Within r2SCAN, the random-alloy phase of Gd₀.₃₇₅Lu₀.₆₂₅TaO₄ [P2/c, no. 13] is found to have a mean first-shell distance R for Lu–O pairs of 2.35 Å and a mean first-shell distance R for Gd–O pairs of 2.39 Å.

The random-alloy phase of Zr₂Se₀.₂₅S₀.₇₅ [Pnnm, no. 58] was studied in r2SCAN, where its mean first-shell distance R for Zr–Se pairs equals 2.76 Å and its mean first-shell distance R for Zr–S pairs equals 2.71 Å.

Within r2SCAN, a random alloy of B0.633Ni0.367As [F-43m] is found to have a mean first-shell distance R for B–As pairs of 2.08 Å and a mean first-shell distance R for Ni–As pairs of 2.28 Å.

Within r²SCAN+rVV10, the random-alloy phase of Cu₀.₀₆₂Ge₀.₉₃₈Se [Pnma, no. 62] is found to have a mean first-shell distance R for Ge–Se pairs of 2.55 Å and a mean first-shell distance R for Cu–Se pairs of 2.32 Å.